At the r²SCAN+U level, CuPdO$_2$ (space group Pmna, no. 53) shows an incompressibility of 173 GPa. According to r2SCAN meta-GGA, TaZn3 (space group Pm-3m) has an incompressibility of 146 GPa.